DFT results

MgBe<sub>8</sub>P<sub>6</sub> in R-3m
functional: DFT-HSE06
calculated bandgap: 0.00 eV

V<sub>2</sub>OCl<sub>4</sub> in P-1
functional: HSE06+D3
remark: the magnetic order is undecided
net spin moment: 0.57 μ_B/atom